Calculated properties

r²SCAN gives the (001) surface plane of gadolinium pyrosilicate (space group P21/c, no. 14) (O termination above O and GdO2, from the bulk band edges) an electron affinity of 2.32 eV. r²SCAN gives the (010) surface plane of ordered Ga0.75Al0.25 (space group Cmmm, no. 65) (half a plane of GaAl termination above 2 Ga) a surface energy of 0.59 J/m². r2SCAN on a learned potential's paths gives diffusion of interstitial vanadium in V6Ga5 (space group P63/mmc, no. 194) (path: the easiest) a migration barrier of 2.24 eV. r2SCAN with HSE06 band edges gives P substituting for Si in coesite (silica) (8f position, fractional coordinates 0.22, 0.41, 0.46, synthesis conditions most favouring the defect) a formation energy with Fermi level at valence band top (charge +1) of -3.43 eV, a formation energy with Fermi level at valence band top (charge 0) of 2.87 eV and a formation energy with Fermi level at valence band top (charge -1) of 8.52 eV. r²SCAN predicts that a neutral Co vacancy in Mn2CoGe (space group Imm2, no. 44) (under cobalt-rich conditions) has a change of net moment of 1.2 μB. r²SCAN predicts that the (110) surface plane of MgGa2SiAs4 (space group I-42m, no. 121) (MgSiAs2 termination above As and, on the other side, As termination above 2 Ga) has a mean surface energy of 0.71 J/m², an empty surface states below conduction bottom of 0.50 eV and a mean tensile surface stress averaged over directions of 0.7 N/m. r2SCAN with HSE06 band edges gives N substituting for Se in Ag2B2SeS3 (space group C2, no. 5) a transition level above valence band (0/-1) of 0.18 eV and a transition level below conduction band (0/-1) of 2.56 eV. r²SCAN predicts that the (100) surface of ZrAuIn (space group F-43m) (ending in half a plane of Au over ZrIn, from the bulk band edges) has an electron affinity of 4.05 eV. r2SCAN+U gives the (021) surface of Cu2NiO4 (space group C2/c) (ending in half a plane of O over half a plane of Cu, half a plane of O and O) a filled surface states above valence top of 0.39 eV and a tensile surface stress averaged over directions of 1.1 N/m. r²SCAN gives the (101) surface plane of La3Ni2P2N3 (space group I4/mmm, no. 139) (half a plane of N termination above La and Ni) a work function of 2.76 eV. r2SCAN+rVV10 with HSE06 band edges predicts that a Mo vacancy in 3R-molybdenum diselenide (growth conditions most conducive to defect formation) has a formation energy with Fermi level in mid gap of 3.40 eV. r²SCAN gives the (20-1) surface of Y2MoCrSi2C (space group Cm) (ending in Y over C) a work function of 2.52 eV.